| Crystal | Space group | Functional | Cell volume per atom [Å^3/atom] |
|---|---|---|---|
| SrCu₂Zn₂ | I4/mmm | r²SCAN | 18.6 |